r2SCAN predicts that an O atom (neighbours Ga at 1.83 Å (which has 3 O), Zn at 1.97 Å (4 O), Zn at 2.01 Å (4 O), Zn at 2.22 Å (4 O); 3.1 Å from the defect) at an O vacancy (charge +1; the missing O was bonded to 1 Ga and 3 Zn; nearest metals Zn at 1.8 Å, Ga at 1.8 Å, Zn at 2.4 Å, Zn at 2.7 Å and Zn at 3.3 Å) in amorphous oxide with a metal composition of In:Ga:Zn = 1:3:6 (remark: not checked against measurements; a learned potential made the glass; this form is never the stable one in HSE06) has a ¹⁷O Fermi contact term of -30.5 MHz, a ¹⁷O HFC tensor principal value of least magnitude of -18.2 MHz, a ¹⁷O HFC tensor principal value of intermediate magnitude of -18.3 MHz and an oxygen-17 principal hyperfine parameter A of largest magnitude of -55.0 MHz.
LAK on r2SCAN geometries predicts that an O atom (neighbours Zn at 2.01 Å (which has 4 O), In at 2.08 Å (4 O), In at 2.19 Å (6 O), In at 2.20 Å (6 O); 4.0 Å from the defect) at an O vacancy holding one H (charge 0; as H on metal; the missing O was bonded to 1 In and 2 Zn; nearest metals Zn at 1.8 Å, Zn at 2.2 Å, Zn at 2.8 Å, In at 3.0 Å and Zn at 3.3 Å) in amorphous In-Ga-Zn oxide (In:Ga:Zn = 1:1:2) (remark: not checked against measurements; a learned potential made the glass; it may ionize in a larger cell; this form is never the stable one in HSE06) has a ¹⁷O Fermi contact term of -82.0 MHz, a ¹⁷O HFC tensor principal value of least magnitude of -72.0 MHz, a ¹⁷O HFC tensor principal value of intermediate magnitude of -72.0 MHz and an oxygen-17 principal hyperfine parameter A of largest magnitude of -102 MHz.
r2SCAN gives an O atom (neighbours Ga at 1.83 Å (which has 3 O), In at 2.15 Å (5 O), In at 2.17 Å (5 O); 2.78 Å from the defect) at an O vacancy (charge +1; the missing O was bonded to 2 Ga and 2 Zn; nearest metals Ga at 1.7 Å, Zn at 2.1 Å, Zn at 2.3 Å, Ga at 2.6 Å and Zn at 3.5 Å) in a-InGaZnO4 at a low density of 5.24 g/cm³ (remark: not checked against measurements; a learned potential made the glass; the structure isn't a minimum in HSE06; this form is never the stable one in HSE06) a ¹⁷O Fermi contact term of -64.5 MHz, a ¹⁷O HFC tensor principal value of least magnitude of -53.8 MHz, a ¹⁷O HFC tensor principal value of intermediate magnitude of -54.3 MHz and an oxygen-17 principal hyperfine parameter A of largest magnitude of -85.6 MHz.
r2SCAN gives an O atom (neighbours Ga at 1.87 Å (which has 3 O), Ga at 1.90 Å (5 O), Zn at 1.99 Å (5 O), Zn at 2.44 Å (4 O); 2.66 Å from the defect) at an O vacancy (charge +1; the missing O was bonded to 1 Ga and 2 Zn; nearest metals Ga at 1.5 Å, Zn at 2.1 Å, Zn at 2.2 Å, Ga at 2.9 Å and Ga at 3.2 Å) in amorphous ternary oxide containing gallium and zinc in a mole ratio of 1 to 1 (remark: not checked against measurements; a learned potential made the glass; this form is never the stable one in HSE06) a ¹⁷O Fermi contact term of -79.0 MHz, a ¹⁷O HFC tensor principal value of least magnitude of -61.0 MHz, a ¹⁷O HFC tensor principal value of intermediate magnitude of -62.0 MHz and an oxygen-17 principal hyperfine parameter A of largest magnitude of -115 MHz.
r2SCAN predicts that an O atom (neighbours Ga at 1.89 Å (which has 4 O), Ga at 1.95 Å (4 O), Ga at 2.11 Å (4 O), In at 2.38 Å (6 O); 2.81 Å from the defect) at an O vacancy (charge +1; the missing O was bonded to 2 In and 1 Ga; nearest metals Ga at 1.9 Å, In at 2.7 Å, Ga at 3.0 Å, Ga at 3.2 Å and In at 3.2 Å) in amorphous ternary oxide containing indium and gallium in a mole ratio of 1 to 2 (remark: not checked against measurements; a learned potential made the glass; it may ionize in a larger cell; this form is never the stable one in HSE06) has a ¹⁷O Fermi contact term of -88.0 MHz, a ¹⁷O HFC tensor principal value of least magnitude of -77.0 MHz, a ¹⁷O HFC tensor principal value of intermediate magnitude of -77.0 MHz and an oxygen-17 principal hyperfine parameter A of largest magnitude of -110 MHz.
LAK on r2SCAN geometries predicts that an O atom (neighbours Ga at 1.87 Å (which has 4 O), Ga at 1.88 Å (3 O), In at 2.15 Å (5 O); 3.97 Å from the defect) at an O vacancy holding one H (charge 0; as H on metal; the missing O was bonded to 3 In and 1 Ga; nearest metals In at 2.1 Å, In at 2.4 Å, Ga at 2.6 Å, In at 3.0 Å and In at 3.0 Å) in amorphous In-Ga-Zn oxide (In:Ga:Zn = 4:1:1) (remark: not checked against measurements; a learned potential made the glass; this form is never the stable one in HSE06) has a ¹⁷O Fermi contact term of -47.5 MHz, a ¹⁷O HFC tensor principal value of least magnitude of -36.7 MHz, a ¹⁷O HFC tensor principal value of intermediate magnitude of -37.0 MHz and an oxygen-17 principal hyperfine parameter A of largest magnitude of -68.9 MHz.
LAK on r2SCAN geometries predicts that an O atom (neighbours Ga at 1.87 Å (which has 4 O), Ga at 1.95 Å (5 O), In at 2.25 Å (5 O); H at 2.21 Å; 2.21 Å from the defect) at interstitial H (charge 0; as H on metal; nearest metals Zn at 1.9 Å, In at 2.2 Å, Ga at 2.2 Å, Ga at 3.1 Å and Ga at 3.3 Å) in amorphous oxide with a metal composition of In:Ga:Zn = 1:3:2 (remark: a learned potential made the glass; the structure isn't a minimum in HSE06; this form is never the stable one in HSE06) has a ¹⁷O Fermi contact term of -48.0 MHz, a ¹⁷O HFC tensor principal value of least magnitude of -24.5 MHz, a ¹⁷O HFC tensor principal value of intermediate magnitude of -25.1 MHz and an oxygen-17 principal hyperfine parameter A of largest magnitude of -94.4 MHz.
LAK on r2SCAN geometries gives an O atom (neighbours Ga at 1.85 Å (which has 3 O), Zn at 2.11 Å (5 O), Zn at 2.15 Å (5 O), In at 2.30 Å (5 O); 2.78 Å from the defect) at an O vacancy (charge +1; the missing O was bonded to 2 In, 1 Ga and 1 Zn; nearest metals Ga at 1.8 Å, Zn at 1.9 Å, In at 2.7 Å, In at 2.8 Å and Zn at 3.3 Å) in amorphous In-Ga-Zn oxide (In:Ga:Zn = 2:1:2) (remark: not checked against measurements; a learned potential made the glass; this form is never the stable one in HSE06) a ¹⁷O Fermi contact term of -34.8 MHz, a ¹⁷O HFC tensor principal value of least magnitude of -25.3 MHz, a ¹⁷O HFC tensor principal value of intermediate magnitude of -26.0 MHz and an oxygen-17 principal hyperfine parameter A of largest magnitude of -53.3 MHz.
LAK on r2SCAN geometries predicts that an O atom (neighbours Ga at 1.96 Å (which has 4 O), Ga at 2.00 Å (5 O), Zn at 2.01 Å (4 O), In at 2.31 Å (6 O); 2.58 Å from the defect) at interstitial H (charge 0; as H on metal; nearest metals Zn at 1.9 Å, Zn at 1.9 Å, In at 2.8 Å, In at 3.0 Å and Ga at 3.2 Å) in amorphous oxide with a metal composition of In:Ga:Zn = 2:3:1 (remark: a learned potential made the glass; this form is never the stable one in HSE06) has a ¹⁷O Fermi contact term of -32.2 MHz, a ¹⁷O HFC tensor principal value of least magnitude of -18.0 MHz, a ¹⁷O HFC tensor principal value of intermediate magnitude of -18.5 MHz and an oxygen-17 principal hyperfine parameter A of largest magnitude of -60.0 MHz.
r2SCAN gives an O atom (neighbours Ga at 1.81 Å (which has 5 O), Ga at 1.81 Å (4 O), Ga at 2.28 Å (4 O); 4.45 Å from the defect) at an O vacancy holding one H (charge 0; as H on metal; the missing O was bonded to 3 Ga; nearest metals Ga at 1.8 Å, Ga at 1.9 Å, Ga at 2.3 Å, Ga at 2.9 Å and Ga at 3.3 Å) in amorphous Ga-Zn oxide (Ga:Zn = 5:1) (remark: not checked against measurements; a learned potential made the glass; this form is never the stable one in HSE06) a ¹⁷O Fermi contact term of -39.2 MHz, a ¹⁷O HFC tensor principal value of least magnitude of -30.9 MHz, a ¹⁷O HFC tensor principal value of intermediate magnitude of -31.0 MHz and an oxygen-17 principal hyperfine parameter A of largest magnitude of -55.6 MHz.
LAK on r2SCAN geometries gives an O atom (neighbours Ga at 1.86 Å (which has 4 O), Ga at 1.95 Å (5 O), Ga at 2.15 Å (5 O); 2.62 Å from the defect) at an O vacancy holding one H (charge 0; as H on metal; the missing O was bonded to 3 Ga; nearest metals Ga at 1.2 Å, Ga at 1.8 Å, Ga at 2.5 Å, Ga at 3.1 Å and Ga at 3.2 Å) in am-Ga2O3 (remark: not checked against measurements; a learned potential made the glass; this form is never the stable one in HSE06) a ¹⁷O Fermi contact term of -50.1 MHz, a ¹⁷O HFC tensor principal value of least magnitude of -36.1 MHz, a ¹⁷O HFC tensor principal value of intermediate magnitude of -36.6 MHz and an oxygen-17 principal hyperfine parameter A of largest magnitude of -77.6 MHz.
LAK on r2SCAN geometries predicts that an O atom (neighbours Ga at 1.87 Å (which has 4 O), Ga at 1.92 Å (4 O), Zn at 2.01 Å (4 O); 2.68 Å from the defect) at an O vacancy (charge +1; the missing O was bonded to 1 In, 1 Ga and 2 Zn; nearest metals Ga at 1.8 Å, Zn at 2.2 Å, In at 2.5 Å, Zn at 2.6 Å and Zn at 3.2 Å) in amorphous oxide with a metal composition of In:Ga:Zn = 1:1:4 (remark: not checked against measurements; a learned potential made the glass; this form is never the stable one in HSE06) has a ¹⁷O Fermi contact term of -124 MHz, a ¹⁷O HFC tensor principal value of least magnitude of -112 MHz, a ¹⁷O HFC tensor principal value of intermediate magnitude of -112 MHz and an oxygen-17 principal hyperfine parameter A of largest magnitude of -149 MHz.